Simulation summary

a thermal average over PBEsol's bands (fitted to HSE06's) gives α-silver gallium oxide (R-3m) (carriers: electrons) an electrons' conductivity mass on HSE06's bands of 0.372 mₑ.

a thermal average over PBEsol's bands (fitted to HSE06's) gives chalcopyrite copper aluminum sulfide (carriers: electrons) an electrons' conductivity mass on HSE06's bands of 0.276 mₑ.

a thermal average over PBEsol's bands (fitted to HSE06's, with spin-orbit coupling) predicts that LiNbIrGa (F-43m) (carriers: electrons) has an electrons' conductivity mass on HSE06's bands of 0.355 mₑ.

a thermal average over PBEsol's bands (fitted to HSE06's) predicts that ordered Ge0.75Si0.25O2 (Immm) (carriers: electrons) has an electrons' conductivity mass on HSE06's bands of 0.320 mₑ.

a thermal average over PBEsol's bands (fitted to HSE06's) gives Zn4SiO6 (I-4) (carriers: electrons) an electrons' conductivity mass on HSE06's bands of 0.319 mₑ.

a thermal average over PBEsol's bands (fitted to HSE06's) gives stannite CuZn2GaSe4 (I-42m) (carriers: electrons) an electrons' conductivity mass on HSE06's bands of 0.137 mₑ.

a thermal average over PBEsol's bands (fitted to HSE06's) predicts that ordered AlAs0.2P0.8 (I-4) (carriers: electrons) has an electrons' conductivity mass on HSE06's bands of 0.333 mₑ.

a thermal average over PBEsol's bands (fitted to HSE06's) predicts that ordered Ge0.125Si0.875C (P-4m2) (carriers: electrons) has an electrons' conductivity mass on HSE06's bands of 0.306 mₑ.

a thermal average over PBEsol's bands (fitted to HSE06's) predicts that Zn2MgO3 (Imm2) has an electrons' conductivity mass on HSE06's bands of 0.305 mₑ.